Computed values

* Ba2Hf3O8 [C2/m]: r²SCAN hydrostatic bulk modulus 109 GPa
* BaCo2Al5 [Immm]: r²SCAN hydrostatic bulk modulus 55.7 GPa
* Ni2IrZn [Pmm2]: r²SCAN hydrostatic bulk modulus 229 GPa
* Ag2CdSnTe3S [Cm]: r2SCAN+rVV10 hydrostatic bulk modulus 45.8 GPa
* C13H10Cl2O3S [P-1]: r2SCAN+rVV10 hydrostatic bulk modulus 11.3 GPa
* Ba3Sr2Mg [Cmmm]: r²SCAN hydrostatic bulk modulus 10.3 GPa
* CuTiSnS4 [Imma]: r²SCAN hydrostatic bulk modulus 81.2 GPa
* CH10AlFN2O6P2 [Cmcm]: r2SCAN+rVV10 hydrostatic bulk modulus 28.5 GPa